At the HSE06 hybrid DFT level, ReRhCoSi (F-43m) shows a DOS near E_F (about ±0.2 eV) of 0.230 states/eV per atom, a degree of spin polarisation around E_F of 85.72 %, a polycrystalline shear modulus in the Voigt-Reuss-Hill approximation of 65.37 GPa, a Young's modulus (Voigt–Reuss–Hill average) of 179.4 GPa, a stiffness matrix element C11 of 286.8 GPa and a stiffness matrix element C12 of 206.8 GPa.
According to GGA-PBEsol, monoclinic RbSbO2 (C2/c) (using the CsSbO2 cell parameters) has a theoretical direct gap E_g,dir of 2.231 eV.
At the r2SCAN meta-GGA level, orthorhombic Ag4Al (Immm) shows a Debye temperature from elastic constants of 238.9 K.
At the GGA-PBEsol level, orthorhombic Zn2Si (Immm) (remark: doubtful: two programs disagree under PBEsol) shows a B_0 of 80 GPa.
According to HSE06 hybrid DFT, orthorhombic CaIn2O4 (Cmcm) (+1.5% (100) biaxial strain) has a unit-cell edge length a of 3.174 Å, a lattice parameter b of 10.72 Å, a cell length c of 10.61 Å, a calculated density of 6.140 g cm⁻³, a mean nearest-neighbour (NN) spacing of 2.186 Å and a minimum first-shell distance around Ca of 2.303 Å.
At the HSE06 hybrid DFT level, WMoO6 (R3m) (at 8 GPa) shows a cell volume per atom of 13.3 Å^3/atom.
According to GGA-PBEsol, NaBaAgGeSe4 (I-4) has a lowest optical phonon frequency at Γ (imaginary shown as negative) of 31.58 cm^-1.
According to r2SCAN meta-GGA, orthorhombic Ge3SiO8 (Cmmm) has a B_0 of 266 GPa.